DFT results

* Zn2ZrF8 (C2/m), (110) surface, 11.2 Å film: PBEsol surface energy 0.74 J/m²
* Pt₂SSe₅Ta (P3m1, no. 156), Sb_S center, 1 of 4 replaced: sX-LDA N(E) within ~0.4 eV of E_F 0.267 states/eV per atom
* ordered In₀.₅Ga₀.₁₂₅Al₀.₃₇₅Sb (R3m, no. 160): HSE06 theoretical widest gap in the density of states around E_F 0.665 eV, theoretical HOMO-LUMO gap 0.665 eV
* BiGeSc₄Te₂ (P2/m, no. 10): PET-MAD-S 1.6 (machine-learned potential) E_form -1.17 eV atom⁻¹
* In₃Se₄ (C2/m, no. 12), (110) face, 3.8-Å-thick slab: HSE03 (remark: doubtful: a missing or small moment may come from starting with too little spin, or none) work function φ 4.97 eV
* Au₂SnU (R3̄m, no. 166), Al_Sn center, 1 of 8 replaced: LDA N(E) within ~0.4 eV of E_F 1.879 states/eV per atom, M_tot per cell 0.000 μB, largest single-site spin moment (m_max) 2.003 μB
* ordered Zr₀.₆Ti₀.₄N (I4/mmm, no. 139), (110) face, 8.9-Å-thick slab: r2SCAN surface energy 1.46 J/m²
* ditantalum carbide (P3̄1m, no. 162), (101̄1) face, 10.1-Å-thick slab: PBEsol surface energy 3.32 J/m²
* AtBaBiSr (R3m, no. 160): rMS-RPBEl (remark: doubtful: it includes the strain energy of another functional's geometry) E_form -1.34 eV atom⁻¹
* InPt (Pm3̄m, no. 221): r²SCAN-L mean atomic volume 18.1 Å³ per atom
* CrNi₃ (P4/mmm, no. 123): HSE06 N(E) within ~0.4 eV of E_F 0.813 states/eV per atom
* ordered In₀.₄Ga₀.₆Sb (F222, no. 22), S_Sb center (next to 4 Ga and 2 Sb), 1 of 15 replaced: AM05 N(E) within ~0.4 eV of E_F 0.408 states/eV per atom